| formula | space group | method | result |
|---|---|---|---|
| WCoPt | Imm2 | r2SCAN | shortest W–Co bond length 2.62 Å; shortest W–Pt bond length 2.65 Å |
| CaEuCu₂Sb₂ | P3̄m1 | r2SCAN | shortest Cu–Sb bond length 2.57 Å; shortest Ca–Cu bond length 3.29 Å; shortest Eu–Sb bond length 3.35 Å |
| Fr4KF5 | I4/m | r2SCAN | shortest K–F bond length 2.71 Å; shortest Fr–F bond length 2.98 Å |
| Sn5O(PO4)6 | R-3 | r2SCAN | shortest P–O bond length 1.51 Å; shortest Sn–O bond length 1.88 Å |
| CaMg2Al9 | R-3m | r2SCAN | Al–Al nearest-neighbor distance 2.69 Å; shortest Mg–Al bond length 3.14 Å; shortest Ca–Al bond length 3.16 Å |
| MgNpO4 | Cmmm | r2SCAN | shortest Np–O bond length 1.92 Å; shortest Mg–O bond length 2.04 Å |
| CaRh2Ga2 | P4/mbm | r2SCAN | shortest Rh–Ga bond length 2.60 Å; Ca–Ca nearest-neighbor distance 2.92 Å |
| HfNbC₂ | P4/mmm | r2SCAN | shortest Hf–C bond length 2.27 Å; shortest Nb–C bond length 2.27 Å |
| CsLi₃Ca₄Br₁₂ | Im3̄ | r²SCAN+rVV10 | shortest Li–Br bond length 2.67 Å; shortest Ca–Br bond length 2.87 Å; shortest Cs–Br bond length 3.84 Å |
| C₁₆H₁₇NO₂S | P2₁ | r²SCAN+rVV10 | shortest C–H bond length 1.08 Å; C–C nearest-neighbor distance 1.39 Å; shortest O–S bond length 1.44 Å; shortest C–N bond length 1.48 Å |
| CeS₂Br₂ | C2/m | r²SCAN+rVV10 | S–S nearest-neighbor distance 2.04 Å; shortest Ce–S bond length 2.79 Å; shortest Ce–Br bond length 2.87 Å |
| Ni₅AlP₂ | Immm | r2SCAN | shortest Ni–P bond length 2.18 Å; shortest Ni–Al bond length 2.52 Å |